First-principles data

When trigonal Zr-Al compound Zr$_{5}$Al$_{3}$ (space group No. 164) (spin-orbit: if heavy) is calculated with isotropic Eliashberg theory in r²SCAN, the superconducting T$_{c}$ within the isotropic approximation to Eliashberg theory is 1.8 K.
We ran r²SCAN+U on β-MgMoO$_{4}$ and found that its formation enthalpy is -2.40 eV per atom. Experiment gives MgMoO4 (C2/m) a formation enthalpy of -329.9 kcal/mol (298 K).
We ran LDA on trigonal Re-Pt compound RePt$_{2}$ (space group No. 164) and found that its average volume per atom is 14.5 Å^3/atom.
When rhombohedral silver palladium oxide Ag$_{2}$PdO$_{3}$ (space group No. 155) (temperature: 300) is calculated with derived from AMSET without the carriers' screening of phonons (r²SCAN's bands fitted to HSE06's, with spin-orbit coupling), and from the phonons' Boltzmann equation (r²SCAN), the figure of merit zT at 900 K and optimal electron doping, with κ$_{l}$ scaled from its 300 K value is 2.06.
When monoclinic Zr$_{3}$TaO$_{3}$NS$_{4}$ (space group No. 4) is calculated with r²SCAN with the gap of HSE06, with independent particles, the maximum principal index of refraction at λ = 532 nm is 2.97.
We ran r²SCAN+rVV10 on tetragonal Al$_{2}$GeSe (space group No. 122) and found that its average volume per atom is 23.5 Å^3/atom.
When monoclinic lead titanium oxide PbTi$_{3}$O$_{7}$ (space group No. 15) is calculated with r2SCAN, the formation enthalpy is -2.91 eV per atom.
When monoclinic terbium iridium germanide Tb$_{2}$Ir$_{2}$Ge (space group No. 15) is calculated with r2SCAN, the electrical resistivity at 300 K is 111.0 uOhm cm.
We ran r2SCAN on hexagonal Ti$_{2}$B$_{2}$C (space group No. 194) and found that its electrical resistivity at 300 K is 8.8 uOhm cm.
We ran r2SCAN on cubic magnesium boride MgB$_{12}$ (space group No. 225) and found that its modulus of elasticity in shear is 178 GPa and its E-modulus is 416 GPa.
We ran r²SCAN+U on orthorhombic KTlTi$_{2}$V$_{2}$O$_{10}$ (space group No. 33) (temperature: 300) and found that its relative weight of four-phonon processes in the scattering of heat-conducting phonons at 300 K (r2SCAN+U Boltzmann transport) is 14.0 % and its MFP above which phonons contribute half of κ$_{L}$ at 300 K from the Boltzmann transport equation with r²SCAN+U is 1.1 nm.
When triclinic Cs$_{4}$Te$_{2}$Se$_{3}$S (space group No. 1) is calculated with a fit to the RPA's screening (on r²SCAN's bands), the inverse screening length μ is 1.13 Å⁻¹.
We ran r²SCAN+rVV10 on monoclinic Mg-Rh-Bi compound MgRhBi (space group No. 14) and found that its magnetic moment is 0.00 μB/atom.
We ran r2SCAN on the (118) face of tetragonal Lu-Cu-Al compound LuCuAl$_{4}$ (space group No. 139) and found that its surface energy σ is 1.34 J m-2.
When rhombohedral ScZrGeTe (space group No. 160) is calculated with r2SCAN, the formation enthalpy is -1.04 eV per atom.
When HgBeTe2 (space group I-42d) is calculated with HSE06 with spin-orbit coupling, the electron density-of-states effective mass on the n side is 0.39 m_e and the calculated E$_{g}$^dir − E$_{g}$ is 0.00 eV.